Calculated properties

crystal & space group & case & functional & remark & result & lab value \\
\hline
monoclinic ordered Zr$_{0.5}$Ti$_{0.5}$ & C2/m & - & LAK & - & density of electronic states g(E) within roughly 0.4 eV on either side of the Fermi level 1.058 states/eV per atom & - \\
trigonal Pd$_2$Te$_2$SeS & P3m1 & neutral Se antisite on the Pd site ($\mathrm{Se_{Pd}}$) (next to 6 Te), relative to the pure elements, supercell of 36 atoms & rev-vdW-DF2 & doubtful: it includes the strain energy of another functional's geometry & formation energy 1.30 eV & - \\
cubic ordered Ba$_{0.75}$Sr$_{0.25}$S & Pm$\bar{3}$m & neutral Sr interstitial ($\mathrm{Sr_{i}}$), 32-atom simulation cell & DFT (PBEsol) & doubtful: the moment doesn't fit the electron count, so bands are partly filled on this k-mesh & calculated max. energy gap near E$_F$ 2.087 eV; calculated energy gap between occupied and unoccupied states 0.000 eV & - \\
cubic ordered PbTe$_{0.75}$S$_{0.25}$ & Pm$\bar{3}$m & - & DFT (PBE) & - & G$_{Hill}$ 24.43 GPa; Young's modulus E in the Hill approximation 61.17 GPa; Poisson's ratio (Voigt–Reuss–Hill average) 0.252; polycrystalline longitudinal sound velocity 3.097 km s⁻¹; transverse elastic wave velocity in the polycrystal 1.783 km s⁻¹; Debye temperature from elastic constants 182.7 K & - \\
Na6CdCl8 & Fm-3m & - & HSE06 hybrid DFT & - & calculated band gap 5.53 eV & - \\
tetragonal Zr$_4$Ti$_4$N$_5$ & P$\bar{4}$m2 & - & PET-MAD-S 1.6 (machine-learned potential) & - & G$_{Hill}$ 118.6 GPa; Young's modulus E in the Hill approximation 292.6 GPa; second-order elastic constant C$_{11}$ 375.0 GPa; second-order elastic constant C$_{12}$ 87.55 GPa; second-order elastic constant C$_{13}$ 95.93 GPa; second-order elastic constant C$_{33}$ 337.4 GPa & - \\
4H-ZnS & - & As substitutional on S ($\mathrm{As_{S}}$) (site 1 of 2), 1 of 16 replaced & rSCAN & doubtful: the moment doesn't fit the electron count, so bands are partly filled on this k-mesh & calculated max. energy gap near E$_F$ 1.915 eV; calculated energy gap between occupied and unoccupied states 0.000 eV & undoped ZnS (4H, P63mc): band gap 3.85 eV \\
B6N3AsP2 & P31m & - & mBJ & - & hole eff. mass (directional harmonic avg.) 0.356 m₀ & - \\
monoclinic SnCN$_2$H$_5$I$_2$Br & Pm & - & PET-MAD-S 1.6 (machine-learned potential) & - & average volume per atom 20.5 Å³/atom & - \\
hcp Re & - & neutral monovacancy ($\mathrm{V_{Re}}$), relative to the pure elements, supercell of 36 atoms & DFT (PBEsol) & - & formation energy 3.75 eV & - \\
rhombohedral Sn$_4$As$_3$ & R$\bar{3}$m & neutral Sn vacancy ($\mathrm{V_{Sn}}$) (6-fold site), 28-atom supercell, Sn-rich conditions & DFT (PBEsol) & - & formation energy 1.03 eV & - \\
R8 Ge & - & neutral C interstitial ($\mathrm{C_{i}}$), 32-atom simulation cell & r2SCAN meta-GGA & - & density of electronic states g(E) within roughly 0.4 eV on either side of the Fermi level 0.158 states/eV per atom & - \\
orthorhombic RuCo$_2$IrSi$_8$ & Cmmm & - & PW91 & doubtful: it includes the strain energy of another functional's geometry & energy of mixing ΔE$_{mix}$ (reference states: RuCo$_3$Si$_8$ and RuIr$_3$Si$_8$, both in space group Cmmm) -3.937 meV/atom & - \\
trigonal SnSi$_5$C$_6$ & P3m1 & neutral Si antisite on the C site ($\mathrm{Si_{C}}$) (site 5 of 6), relative to the pure elements, supercell of 36 atoms & PET-OMat-S (machine-learned potential) & - & formation energy 2.18 eV & - \\
epsilon-Cu$_3$Sn & Pmmn & Ag substitutional on Cu ($\mathrm{Ag_{Cu}}$) (site 1 of 2), x_Ag = 16.7% & DFT (PBEsol) & - & unit-cell edge length a 4.314 angstrom; cell length b 5.684 angstrom; c lattice constant 4.774 angstrom; ⟨d⟩ from the doped site to its 12 NNs 2.807 angstrom; change in average atomic volume 5.640 % & - \\
HfZr3Pt4Ge4 & P-43m & - & PET-OMat-S (machine-learned potential) & - & heat of formation -1.00 eV per atom & - \\